Within PBE, Li2GeSe3 (Cc, No. 9) is found to have a mean electron mass of 0.38 m_e. Within LDA, a sheet of FeS (P4/nmm) (4 layers) (remark: doubtful) is found to have a work function of 4.8 eV.